The (1 0 0) facet of AlPt₂CaGe in P4/nmm (6.1 Å thin film) was studied in MACE-MPA-0 (machine-learned potential), where its surface energy equals 0.97 J/m².
The (1 0 1) facet of Cu₃ScY₂ in P4/mmm (9.6 Å thin film) was studied in r2SCAN, where its surface energy equals 1.54 J/m².
Within r2SCAN, the (1 1 0) facet of AlAu₂ in Fm3̄m (4.2 Å thin film) is found to have a surface energy of 0.90 J/m².
Within HSE06, the (112̄0) facet of PdSrAs in P6₃/mmc (6.4 Å thin film) (remark: doubtful: it includes the strain energy of another functional's geometry) is found to have a surface energy of 1.01 J/m².
The (110) surface of Zr4TiN5 in I4/m (10.0 Å film) was studied in r2SCAN+SOC (remark: doubtful: it includes the strain energy of another functional's geometry), where its surface energy equals 2.33 J/m².
Within HSE03+SOC, the (110) surface of MgLaAgIn in F-43m (5.1 Å film) (remark: doubtful: it includes the strain energy of another functional's geometry) is found to have a surface energy of 0.82 J/m².
The (1 0 0) facet of Ag₂Pd₅Zr in I4/mmm (8.1 Å thin film) was studied in EAM (force field), where its surface energy equals 1.48 J/m².
The (110) surface of Sc2PtPd in Fm-3m (13.8 Å film) was studied in r2SCAN, where its surface energy equals 1.29 J/m².
The (0 1 0) facet of CoSc₂SiGe in C2/m (3.9 Å thin film) was studied in r2SCAN+rVV10, where its surface energy equals 2.15 J/m².
Within r2SCAN, the (1 1 0) facet of Ga₂PdRu in P4/mmm (8.6 Å thin film) is found to have a surface energy of 1.41 J/m².
Within BEEF-vdW, the (112̄0) facet of InSc₂Se in P6₃/mmc (7.3 Å thin film) (remark: doubtful: it includes the strain energy of another functional's geometry) is found to have a surface energy of 0.94 J/m².
Within HSE06, the (0 1 0) facet of ZnSc₃Mg in Cmcm (9.5 Å thin film) (remark: doubtful: it includes the strain energy of another functional's geometry) is found to have a surface energy of 1.33 J/m².
Within PBEsol, the (010) surface of AgCu6 in Immm (3.5 Å film) is found to have a surface energy of 1.70 J/m².
The (1 1 0) facet of RhNb in Pmma (6.5 Å thin film) was studied in HSE06 (remark: doubtful: it includes the strain energy of another functional's geometry), where its surface energy equals 2.66 J/m².
Within PBEsol, the (112̄0) facet of Ni₂PdCo in P3m1 (5.1 Å thin film) is found to have a surface energy of 2.29 J/m².
Within PBEsol, the (0 1 0) facet of Mo₃Ti in P2₁/m (8.8 Å thin film) is found to have a surface energy of 2.86 J/m².